Within r2SCAN, the (001) face of AgIn(SO4)2 (space group No. 12) is found to have a surface energy of 0.33 J/m².
Within r2SCAN, the (150) surface of VNiB (space group Cmcm) (no spin) is found to have a surface energy of 3.15 J/m².